crystal & system & method & mean Mo–Ru bond distance across the interface between added atoms and substrate [Å] \\
\hline
bcc Mo(211) surface with one Ru adatom per surface cell & surface area per cell: 146 Å² & r²SCAN & 2.76 \\